AlOsMn (space group #129), ε_[100] = -1%, uniaxial; r²SCAN; cell volume per atom 12.5 A^3/atom